## Ba2Pt5B4 [C2/m]
r²SCAN results
cell volume per atom: 16.2 Å³ per atom

## TaSe3 [Pmmn]
r2SCAN+rVV10 results
cell volume per atom: 22.8 Å³ per atom